Within HISS, interstitial hydrogen near the interface between amorphous Al2O3 and bixbyite In2O3(001) (7.3 Å into the bixbyite In2O3 from interface 1, bonded to 1 O at charge +1, bonded to 2 In at charge -1) (remark: one site in one model; shallow levels aren't counted; its depth differs with its charge) is found to have a stable charge across the gap of bixbyite In2O3 of 1 e.